DFT results

compound  symmetry  case  functional  N↑ − N↓ in the atom's Voronoi cell [electrons]  N_s↑ − N_s↓ in the atom's PAW sphere [electrons]  p contribution to the site's PAW-sphere spin magnetisation [electrons]  d-orbital spin population in the atom's PAW sphere [electrons]
diamond cubic Si  Fd-3m  Zr interstitial defect (Zr_i), charge +1, spin 3/2, about Td symmetry, nucleus: Si with 4 Si at 2.34 to 2.47 Å and 1 Zr at 2.81 Å, 2.81 Å from the atom with the most spin, mean of 6 alike  HSE06 hybrid DFT  0.149  0.001  0.038  0.004